CsK2Cu2F7 [I4/mmm, #139] / r²SCAN+U / formation enthalpy -2.5 eV atom⁻¹
C4H8CdCl2N8 [P21/c, #14] / r²SCAN+rVV10 / formation enthalpy -0.3 eV atom⁻¹
RbFeTc2O8 [P-3m1, #164] / r²SCAN+U / formation enthalpy -1.7 eV atom⁻¹
lanthanum(III) molybdate [C2/c, #15] / r2SCAN meta-GGA / formation enthalpy -2.7 eV atom⁻¹ [measured: formation enthalpy -4324 kJ/mol (monoclinic)]